DFT results

crystal  case  method  remark  result
a-Al2O3 on a-In3GaZn2O8  O atom (bonded to 1 H at 0.99 Å and 2 Al at 1.79 to 1.86 Å; bonded to the added H; 0.4 Å into the amorphous In3GaZn2O8 from the interface) at C on O's site with added H (charge +7; 0.6 Å into the amorphous In3GaZn2O8 from the interface) in a stack  PBEsol ΔSCF on HSE06 geometries  atoms' shifts narrowly missed their lab check; one small model of the interface; includes a wider rearrangement of the stack; an unsure alignment; atoms move off their sites  core-level shift (CLS) of O 1s from its mean binding energy inside the pristine (defect-free) amorphous In3GaZn2O8 2.77 eV; initial-state contribution to the O 1s core-level shift relative to the mean line position inside defect-free amorphous In3GaZn2O8 1.05 eV; core-hole screening part of the oxygen 1s XPS peak shift from the mean position inside the defect-free amorphous In3GaZn2O8 layer 1.72 eV
amorphous oxide of In and Zn in the atomic ratio 1:3  O atom (of a hydroxyl; neighbours Zn at 2.03 Å (which has 5 O), Zn at 2.19 Å (3 O), Zn at 2.19 Å (5 O); H at 0.977 Å; 0.98 Å from the defect) at interstitial H (charge -1; as a hydroxyl; nearest metals Zn at 2.5 Å, Zn at 2.6 Å, Zn at 2.7 Å, Zn at 2.7 Å and Zn at 2.8 Å)  HSE06 ΔSCF on r2SCAN geometries  a learned potential made the glass; it may ionize in a larger cell; metals trap two of the electrons, and in HSE06 such forms are almost never as stable as charge +1; includes a lasting rearrangement of the glass; without the cell's charged background, about 0.2 eV higher per unit of positive charge  O 1s BE shift vs. mean O BE of the defect-free film 0.99 eV